First-principles data

amorphous Zr41Hf39Nb20 oxide
functional: r²SCAN+rVV10
remark: a learned potential made the glass
density: 6.812 g/cm³
Young's modulus: 131 GPa
mean coordination of the cations: 6.40
mean bond length: 2.096 Å
formation energy: -3.50 eV/atom

glassy Si-Mg-Al-O (cation ratio Si:Mg:Al = 60:32:8)
functional: r²SCAN+rVV10
remark: a learned potential made the glass
density: 2.606 g/cm³
Young's modulus: 83.0 GPa
mean coordination of the cations: 4.25
mean bond length: 1.786 Å
formation energy: -2.99 eV/atom